DFT results

Task: estimate the RPBE ΔSCF on r2SCAN+rVV10 geometries result for a Cl atom (bonded to In) of intact adsorbed InCl3 on bare Ir(111) slab (θ = 0.98 nm⁻²) (remark: its lab check passed, but had no case like this; at best metastable, as a reacted form is lower; a charge-transfer final state, so the main line may lie higher).
Answer: Cl 2p3/2 core-level binding energy (CLBE, Fermi-level reference, aligned to one measured peak) 197.85 eV

Q: What does r2SCAN ΔSCF on r2SCAN+rVV10 geometries give for a Cl atom (in Cl3Si; bonded to Si; one of 3 alike) of reacted SiCl4 (split into Cl3Si (on O) and CH3Cl (with CH3 from the slab, with no bond to the surface)) on (101) face of alpha-cristobalite (SiO2) bearing 4.9 OCH3 groups per square nanometer (θ = 0.61 nm⁻²) (remark: its lab check passed, but had no case like this; other products may be lower)?
A: The Cl 2p3/2 BE (vs. E_vac of the adsorbate-free surface, one-point calibration to experiment) is 205.31 eV.

Task: estimate the PBEsol ΔSCF on r2SCAN+rVV10 geometries result for a Cl atom (bonded to Si, and to Ga of the surface) of intact adsorbed SiMe3Cl on clean GaN(10-10) (θ = 1.01 nm⁻²) (remark: its lab check passed, but had no case like this; at best metastable, as a reacted form is lower).
Answer: Cl 2p3/2 BE (vs. E_vac of the adsorbate-free surface, one-point calibration to experiment) 205.34 eV

Q: What does r2SCAN ΔSCF on r2SCAN+rVV10 geometries give for a Cl atom (in Cl5Ga2; bonded to Ga; accepting an H bond from O; Cl-Ga 2.18 Å; one of 2 alike) of the adsorbed product of the step O-H* + Ga2Cl6 → O-Ga2Cl5* + HCl on hydroxylated α-Al2O3(0001) surface with 15.3 bridging OH groups per nm² (θ = 0.73 nm⁻²) (remark: its lab check passed, but had no case like this; the product may have lower forms)?
A: The Cl 2p3/2 BE (vs. E_vac of the adsorbate-free surface, one-point calibration to experiment) is 202.87 eV.

Task: estimate the HSE06 ΔSCF on r2SCAN+rVV10 geometries result for a Cl atom (bonded to Ti; one of 4 alike) of intact adsorbed TiCl4 on AlN(10-10), with one OH on each top Al and one H on each top N (coverage 1.08 per nm²) (remark: its lab check passed, but had no case like this; the surface is metastable, as it has a lower form).
Answer: Cl 2p3/2 BE (vs. E_vac of the adsorbate-free surface, one-point calibration to experiment) 203.04 eV

Q: What does HSE06 ΔSCF on r2SCAN+rVV10 geometries give for a Cl atom (in Cl3Hf; bonded to Hf, and to Ga of the surface) of reacted HfCl4 (split into Cl3Hf (on F and Ga) and Cl (on Ga)) on fluorinated β-Ga2O3(010), with 2.9 terminal F and 8.7 bridging F per nm² (coverage 0.73 per nm²) (remark: its lab check passed, but had no case like this; the surface is metastable, as it has a lower form; other products may be lower)?
A: The Cl 2p3/2 BE (vs. E_vac of the adsorbate-free surface, one-point calibration to experiment) is 205.86 eV.

Task: estimate the PBEsol ΔSCF on r2SCAN+rVV10 geometries result for a Cl atom (in Cl3Si; bonded to Si, and to Co of the surface; one of 2 alike) of the adsorbed product of the step SiCl4 → SiCl3* + Cl* on bare Co(0001) slab (θ = 1.19 nm⁻²) (remark: its lab check passed, but had no case like this; the product may have lower forms).
Answer: Cl 2p3/2 core-level binding energy (CLBE, Fermi-level reference, aligned to one measured peak) 198.94 eV

Task: estimate the r2SCAN ΔSCF on r2SCAN+rVV10 geometries result for a Cl atom (in Cl3OW; bonded to W, and to 3 Mo of the surface) of reacted WOCl4 (split into Cl3OW (on Mo) and Cl (on Mo)) on bare Mo(110) slab (θ = 0.89 nm⁻²) (remark: its lab check passed, but had no case like this; other products may be lower).
Answer: Cl 2p3/2 core-level binding energy (CLBE, Fermi-level reference, aligned to one measured peak) 199.61 eV

Task: estimate the HSE06 ΔSCF on r2SCAN+rVV10 geometries result for a Cl atom (bonded to Sn; Cl-Sn 2.34 Å) of intact adsorbed SnCl4 on silicon (100) surface (2×1) whose dimers each carry one hydrogen atom and one OH group, with all the groups on the same side of the row (θ = 0.85 nm⁻²) (remark: its lab check passed, but had no case like this; the surface is metastable, as it has a lower form; at best metastable, as a reacted form is lower; less sure, as electrons probably drifted into a level that the hole pulls down).
Answer: Cl 2p3/2 BE (vs. E_vac of the adsorbate-free surface, one-point calibration to experiment) 203.43 eV

Task: estimate the PBEsol ΔSCF on r2SCAN+rVV10 geometries result for a Cl atom (bonded to Si and Co of the surface) of reacted GaCl3 (split into Cl2Ga (on Co and Si) and Cl (on Co and Si)) on bare CoSi2(111), ending in a Si-Co-Si trilayer (coverage 0.91 per nm²) (remark: its lab check passed, but had no case like this; other products may be lower).
Answer: Cl 2p3/2 core-level binding energy (CLBE, Fermi-level reference, aligned to one measured peak) 198.86 eV

Q: What does r2SCAN ΔSCF on r2SCAN+rVV10 geometries give for a Cl atom (in Cl3Si; bonded to Si, and to Mg of the surface; Cl-Si 2.19 Å, Cl-surface Mg 2.67 Å; one of 2 alike) of the adsorbed product of the step Si2Cl6 → SiCl3* + SiCl3* (SiCl3 = trichlorosilyl) on clean MgO(100) (θ = 0.71 nm⁻²) (remark: its lab check passed, but had no case like this; the product may have lower forms)?
A: The Cl 2p3/2 BE (vs. E_vac of the adsorbate-free surface, one-point calibration to experiment) is 203.26 eV.

Q: What does r2SCAN ΔSCF on r2SCAN+rVV10 geometries give for a Cl atom (bonded to In of the surface) of reacted Cl2 (split into Cl (on In) and Cl (on As)) on bare In0.5Ga0.5As(110) (coverage 0.69 per nm²) (remark: its lab check passed, but had no case like this; the alloy is an ordered stand-in; other products may be lower)?
A: The Cl 2p3/2 BE (vs. E_vac of the adsorbate-free surface, one-point calibration to experiment) is 202.48 eV.

Q: What does r2SCAN ΔSCF on r2SCAN+rVV10 geometries give for a Cl atom (bonded to W) of intact adsorbed WCl5 on clean c-TaN(100) with a distorted structure (θ = 0.65 nm⁻²) (remark: its lab check passed, but had no case like this; the thin slab distorts; the surface is metastable, as it has a lower form; the slab is probably too thin, so it may be 0.4 eV off)?
A: The Cl 2p3/2 core-level binding energy (CLBE, Fermi-level reference, aligned to one measured peak) is 197.64 eV.

Q: What does r2SCAN ΔSCF on r2SCAN+rVV10 geometries give for a Cl atom (bonded to 3 Ni of the surface) of reacted MoO2Cl2 (split into ClMoO2 (on Ni) and Cl (on Ni)) on bare Ni(111) slab (θ = 1.20 nm⁻²) (remark: its lab check passed, but had no case like this; other products may be lower)?
A: The Cl 2p3/2 core-level binding energy (CLBE, Fermi-level reference, aligned to one measured peak) is 198.61 eV.

Task: estimate the PBEsol ΔSCF on r2SCAN+rVV10 geometries result for a Cl atom (bonded to In of the surface) of reacted SiHCl3 (split into Cl2HSi (on P) and Cl (on In)) on clean InP(110) (θ = 0.68 nm⁻²) (remark: its lab check passed, but had no case like this; other products may be lower).
Answer: Cl 2p3/2 BE (vs. E_vac of the adsorbate-free surface, one-point calibration to experiment) 202.64 eV

Task: estimate the PBEsol ΔSCF on r2SCAN+rVV10 geometries result for a Cl atom (bonded to P, and to Ru of the surface; one of 2 alike) of intact adsorbed PCl3 on bare Ru(0001) slab (θ = 0.99 nm⁻²) (remark: its lab check passed, but had no case like this; at best metastable, as a reacted form is lower).
Answer: Cl 2p3/2 core-level binding energy (CLBE, Fermi-level reference, aligned to one measured peak) 199.00 eV

Task: estimate the r2SCAN ΔSCF on r2SCAN+rVV10 geometries result for a Cl atom (bonded to Zn of the surface; accepting 2 H bonds from O) of reacted SiMe3Cl (split into C3H10OSi (with OH from the slab, with no bond to the surface) and Cl (on Zn)) on wurtzite ZnO(10-10) hydroxylated to 3.0 terminal and 3.0 bridging OH plus 3.0 adsorbed H2O per nm² (θ = 0.75 nm⁻²) (remark: its lab check passed, but had no case like this; other products may be lower).
Answer: Cl 2p3/2 BE (vs. E_vac of the adsorbate-free surface, one-point calibration to experiment) 203.41 eV

Q: What does PBEsol ΔSCF on r2SCAN+rVV10 geometries give for a Cl atom (in Cl5Si2; bonded to Si; one of 4 alike) of reacted Si2Cl6 (split into Cl5FSi2 (with F from the slab, on Hf) and Cl (on Hf)) on F-terminated amorphous HfO2 (6.7 F nm⁻²) (θ = 0.84 nm⁻²) (remark: its lab check passed, but had no case like this; one small patch, and a learned potential made the glass; the surface is metastable, as it has a lower form; other products may be lower)?
A: The Cl 2p3/2 BE (vs. E_vac of the adsorbate-free surface, one-point calibration to experiment) is 206.08 eV.

Q: What does r2SCAN ΔSCF on r2SCAN+rVV10 geometries give for a Cl atom (bonded to Ti, and to Zr of the surface; one of 2 alike) of intact adsorbed TiCl4 on hydroxylated monoclinic ZrO2(-111), with 4.5 bridging OH per nm² (coverage 0.75 per nm²) (remark: its lab check passed, but had no case like this; a bond of the surface opens)?
A: The Cl 2p3/2 BE (vs. E_vac of the adsorbate-free surface, one-point calibration to experiment) is 203.34 eV.

Q: What does r2SCAN ΔSCF on r2SCAN+rVV10 geometries give for a Cl atom (bonded to 3 Ta of the surface) of reacted TaCl5 (split into Cl3Ta (on Ta) and 2 × Cl (on Ta)) on bare Ta(110) (coverage 0.81 per nm²) (remark: its lab check passed, but had no case like this; other products may be lower)?
A: The Cl 2p3/2 core-level binding energy (CLBE, Fermi-level reference, aligned to one measured peak) is 199.67 eV.

Q: What does PBEsol ΔSCF on r2SCAN+rVV10 geometries give for a Cl atom (bonded to 3 Pt of the surface) of the adsorbed product of the step TiCl4 → TiCl3* + Cl* on bare Pt(111) slab (θ = 0.94 nm⁻²) (remark: its lab check passed, but had no case like this; the program warned about the relaxation's electronic state; the product may have lower forms)?
A: The Cl 2p3/2 core-level binding energy (CLBE, Fermi-level reference, aligned to one measured peak) is 198.56 eV.

Q: What does RPBE ΔSCF on r2SCAN+rVV10 geometries give for a Cl atom (in Cl2Si; bonded to Si) of reacted SiHCl3 (split into Cl2Si (on Rh), H (on Rh) and Cl (on Rh)) on bare Rh(111) slab (θ = 1.01 nm⁻²) (remark: its lab check passed, but had no case like this; other products may be lower)?
A: The Cl 2p3/2 core-level binding energy (CLBE, Fermi-level reference, aligned to one measured peak) is 198.94 eV.

Q: What does PBEsol ΔSCF on r2SCAN+rVV10 geometries give for a Cl atom (in Cl5Si2; bonded to Si; Cl-Si 2.07 Å; one of 4 alike) of reacted Si2Cl6 (split into Cl5Si2 (on Ge) and Cl (on Ge)) on bare Ge(100) in the p(2×2) buckled-dimer reconstruction (θ = 0.78 nm⁻²) (remark: its lab check passed, but had no case like this; other products may be lower)?
A: The Cl 2p3/2 BE (vs. E_vac of the adsorbate-free surface, one-point calibration to experiment) is 204.38 eV.

Task: estimate the PBEsol ΔSCF on r2SCAN+rVV10 geometries result for a Cl atom (bonded to H, and to Ti of the surface; donating an H bond to O) of intact adsorbed HCl on pristine (101) facet of anatase TiO2 (θ = 0.86 nm⁻²) (remark: its lab check passed, but had no case like this).
Answer: Cl 2p3/2 BE (vs. E_vac of the adsorbate-free surface, one-point calibration to experiment) 205.52 eV

Task: estimate the HSE06 ΔSCF on r2SCAN+rVV10 geometries result for a Cl atom (bonded to Mo) of intact adsorbed MoO2Cl2 on bare (100) face of diamond, reconstructed 2×1 with symmetric dimers (θ = 0.99 nm⁻²) (remark: its lab check passed, but had no case like this; partly dissociated, with a bond stretched by over 18%).
Answer: Cl 2p3/2 BE (vs. E_vac of the adsorbate-free surface, one-point calibration to experiment) 203.53 eV

Task: estimate the r2SCAN ΔSCF on r2SCAN+rVV10 geometries result for a Cl atom (bonded to Ta; Cl-Ta 2.34 Å; one of 4 alike) of intact adsorbed TaCl5 on Si0.5Ge0.5(100)(2×1) surface with one hydrogen atom bonded to each end of every dimer (θ = 0.82 nm⁻²) (remark: its lab check passed, but had no case like this; one random arrangement of the alloy).
Answer: Cl 2p3/2 BE (vs. E_vac of the adsorbate-free surface, one-point calibration to experiment) 203.64 eV

Q: What does r2SCAN ΔSCF on r2SCAN+rVV10 geometries give for a Cl atom (bonded to 3 Y of the surface) of reacted SiMe3Cl (split into C3H9Si (on O) and Cl (on Y)) on Y2O3(111) (bixbyite, hydroxylated, bridging OH: 3.1 nm⁻²) (θ = 0.52 nm⁻²) (remark: its lab check passed, but had no case like this; other products may be lower)?
A: The Cl 2p3/2 BE (vs. E_vac of the adsorbate-free surface, one-point calibration to experiment) is 202.28 eV.